Simulation summary

HSE06 on r²SCAN geometries predicts that GaN (P63mc) with Ti on 6.25% of the Ga sites (2.7×10²¹ cm⁻³) (periodic array of neutral dopants, at the undoped r2SCAN lattice, site symmetry m, no spin-orbit coupling) (remark: this method missed its lab check; another form is close in energy, and other methods may prefer it; other states lie between the host-like edges) has a computed doped-minus-undoped band gap difference using the host-like band edges of 0.216 eV. LAK on r²SCAN geometries predicts that P-substituted In2O3 (Ia-3, 3.12% of In atoms replaced, dopant density 9.5×10²⁰ cm⁻³) (periodic array of neutral dopants, site beside 6 O, at the undoped r2SCAN lattice, site symmetry 2, no spin-orbit coupling) (remark: the same calculation in HSE06 missed its lab check) has a computed doped-minus-undoped band gap difference using the host-like band edges of -0.071 eV. LAK on r²SCAN geometries predicts that germanium (space group Fd-3m) substitutionally doped with vanadium to 3.4×10²⁰ atoms/cm³ (0.781 atomic percent) (periodic array of neutral dopants, at the undoped r2SCAN lattice, no spin-orbit coupling, conduction band edge taken at L) (remark: the same calculation in HSE06 missed its lab check) has a computed doped-minus-undoped band gap difference using the host-like band edges of 0.074 eV. r2SCAN predicts that H-substituted In2O3 (Ia-3, 1.04% of O atoms replaced, dopant density 4.8×10²⁰ cm⁻³) (periodic array of neutral dopants, at the undoped r2SCAN lattice, no spin-orbit coupling) (remark: the same calculation in HSE06 missed its lab check) has a computed doped-minus-undoped band gap difference using the host-like band edges of 0.117 eV.